Calculated properties

CaGaAlAs2 (R3m), start: r²SCAN by G0W0@r²SCAN => least direct gap by G0W0 from r2SCAN 1.10 eV, excess of the least direct gap over the band gap by G0W0 from r2SCAN 0.09 eV
NiCu<sub>6</sub>H<sub>2</sub> (R-3m) by phonons alone in r²SCAN, at 300 K => mean free path of electrons at 300 K in r2SCAN 24.5 nm
La<sub>2</sub>Ge<sub>2</sub>S (R-3m) by phonons alone in PBEsol, at 300 K => mean free path of electrons at 300 K 5.0 nm
SrSi(PO4)2 (P-3), temperature: 300 by Boltzmann equation in r²SCAN => mean lattice thermal conductivity at 300 K by the Boltzmann equation in r2SCAN 4.63 W/(m K)
Sc3Be8Si2P6 (P-3m1) by r²SCAN => magnetic moment 0.00 μB per atom
BiSbS2I2 (Pmn21) by r²SCAN, of the electrons alone, at long wavelengths => refractive index 2.838, birefringence 0.855
NaHSe (R3m) by HSE => theoretical least direct gap 3.60 eV
KNbWO<sub>6</sub> (Cc) by r²SCAN => magnetic moment 0.00 μB per atom
ZnAl<sub>3</sub>ZrN<sub>5</sub> (R3m) by r²SCAN+rVV10 => formation energy -1.44 eV per atom
CdTeO<sub>3</sub> (Pnma) by r²SCAN => magnetic moment 0.00 μB per atom
LaPd2Si2 (I4/mmm) by GGA-PBEsol => phonon-limited resistivity at 300 K along the best direction 11.54 μΩ cm, ratio of the highest to the lowest resistivity by direction 2.36, phonon-limited resistivity at 77 K by Ziman's formula 3.31 μΩ cm, rise of the phonon-limited resistivity with temperature at 300 K 0.36 % per K, Drude lifetime of the electrons at 300 K 10.1 fs, plasma energy in PBEsol 5.08 eV
CaGeP<sub>2</sub>S<sub>6</sub> (Pc) by r²SCAN+rVV10 => formation energy -0.76 eV per atom
FePtP<sub>6</sub> (C2/m) by r²SCAN => volume 15.4 Å³ per atom
ScNbN<sub>2</sub> (R3m) by r²SCAN => volume 11.0 Å³ per atom
Y<sub>2</sub>CBr<sub>2</sub> (R-3m), start: r²SCAN by derived from G0W0@r²SCAN => theoretical mismatch between the G0W0 gap and 0.95 eV 0.87 eV
LiBeH<sub>2</sub>(BH<sub>4</sub>) (P1) by GGA-PBE => density 0.49 g/cm³, energy above competing phases 79 meV/atom, cohesive energy 2.96 eV/atom
NaLi<sub>4</sub>CuN<sub>2</sub> (Imm2), temperature: 300 by Boltzmann equation in PET-MAD, on a structure that the potential relaxed and DFT didn't => share of the lattice thermal conductivity that is tunnelling between modes at 300 K by the Boltzmann equation in a learned potential 17 %, share of the heat-carrying phonons' scattering that is by four-phonon collisions at 300 K by the Boltzmann equation in a learned potential 17 %, free path beyond which half of the heat is carried at 300 K by the Boltzmann equation in a learned potential 3.8 nm
Ca2Pt2Cd (Immm) by r²SCAN+rVV10 => density 8.83 g/cm³, cohesive energy 4.46 eV/atom, states at Fermi level 0.41 per eV per atom
MgCd2MnTe4 (I-42m) by r²SCAN+rVV10 => largest atomic moment 4.39 μB, magnetisation 0.00 T, lead of parallel spins over the best other order -5 meV per magnetic atom
Cs3NaGe4 (Cmcm) by r²SCAN => volume 36.1 Å³ per atom
Lu<sub>2</sub>Pd<sub>2</sub>Pb (Cmmm) by r²SCAN+rVV10 => formation energy -0.83 eV per atom
NaCdSb (Pnma) by optB86b-vdW => theoretical band gap 0.00 eV
Cu<sub>3</sub>Ga<sub>3</sub>Se<sub>4</sub>S<sub>2</sub> (C222) by HSE => theoretical least direct gap 1.54 eV, density 5.14 g/cm³
K<sub>2</sub>As<sub>2</sub>P (C2/m) by GGA-PBE => formation energy -0.36 eV per atom